Computed values

crystal; symmetry; theory; result
cubic ordered Sr0.75Ca0.25S; Pm-3m; MACE-MPA-0 (machine-learned potential); "shear modulus (Hill average) 34.53 GPa; Young's modulus (Hill average) 84.61 GPa; elastic constant C11 112.2 GPa; elastic constant C12 20.83 GPa; elastic constant C44 28.60 GPa; highest zone-centre vibration of the computed cell 211.9 cm⁻¹"
MgZn3Se3Te; P3m1; PET-OMAD-S (machine-learned potential); "shear modulus (Hill average) 21.33 GPa; Young's modulus (Hill average) 56.53 GPa; elastic constant C11 84.77 GPa; elastic constant C12 41.87 GPa; elastic constant C13 33.12 GPa; elastic constant C33 98.74 GPa"
orthorhombic ordered GaP0.2As0.2Sb0.6; Imm2; PET-OMAD-S (machine-learned potential); "shear modulus (Hill average) 30.67 GPa; Young's modulus (Hill average) 77.75 GPa; Poisson's ratio (Hill average) 0.268; Vickers hardness (empirical estimate) 4.631 GPa; longitudinal speed of sound in a polycrystal 4.253 km/s; transverse speed of sound in a polycrystal 2.395 km/s"
CsRbLi4Bi2; Pmm2; DFT-PBEsol; "shear modulus (Hill average) 9.82 GPa; Young's modulus (Hill average) 24.32 GPa; highest zone-centre vibration of the computed cell 377.7 cm⁻¹; Poisson's ratio (Hill average) 0.238; longitudinal speed of sound in a polycrystal 2.553 km/s; transverse speed of sound in a polycrystal 1.497 km/s"
cubic ZrTaNb2; Fm-3m; PET-OMAD-S (machine-learned potential); "shear modulus (Hill average) 13.05 GPa; Young's modulus (Hill average) 37.90 GPa; elastic constant C11 160.1 GPa; elastic constant C12 119.4 GPa; elastic constant C44 9.61 GPa; Poisson's ratio (Hill average) 0.453"
rhombohedral GaSi2Ge; R3m; PET-OMat-S (machine-learned potential); "shear modulus (Hill average) 16.29 GPa; Young's modulus (Hill average) 44.96 GPa; elastic constant C11 84.06 GPa; elastic constant C12 42.87 GPa; elastic constant C13 56.82 GPa; elastic constant C33 84.44 GPa"
NbCoSi; P-62m; MACE-MPA-0 (machine-learned potential); "shear modulus (Hill average) 106.8 GPa; Young's modulus (Hill average) 275.6 GPa; elastic constant C11 316.6 GPa; elastic constant C12 142.8 GPa; elastic constant C13 185.5 GPa; elastic constant C33 325.2 GPa"
hexagonal RbAlSi; P6_3/mmc; DFT (LDA); "shear modulus (Hill average) 24.63 GPa; Young's modulus (Hill average) 60.30 GPa; elastic constant C11 108.8 GPa; elastic constant C12 34.57 GPa; elastic constant C13 7.08 GPa"
Li2AlCoO4; P2/m; PET-OMat-S (machine-learned potential); "shear modulus (Hill average) 81.55 GPa; Young's modulus (Hill average) 203.6 GPa; Poisson's ratio (Hill average) 0.248; longitudinal speed of sound in a polycrystal 7.660 km/s; transverse speed of sound in a polycrystal 4.433 km/s; elastic Debye temperature 726.7 K"
orthorhombic Al5Ge; Cmmm; PET-MAD-S 1.6 (machine-learned potential); "shear modulus (Hill average) 20.40 GPa; Young's modulus (Hill average) 56.35 GPa; Poisson's ratio (Hill average) 0.381; longitudinal speed of sound in a polycrystal 5.488 km/s; transverse speed of sound in a polycrystal 2.405 km/s; elastic Debye temperature 319.0 K"
Te4AsP3Se2; Cm; PET-OMAD-S+D3(BJ) (machine-learned potential); "shear modulus (Hill average) 26.18 GPa; Young's modulus (Hill average) 67.72 GPa; highest zone-centre vibration of the computed cell 309.0 cm⁻¹; Poisson's ratio (Hill average) 0.293"
tetragonal CaZnIn; I4/mmm; PET-OMat-S (machine-learned potential); "shear modulus (Hill average) 16.46 GPa; Young's modulus (Hill average) 42.69 GPa; elastic constant C11 46.48 GPa; elastic constant C12 24.05 GPa; elastic constant C13 28.71 GPa; elastic constant C33 65.41 GPa"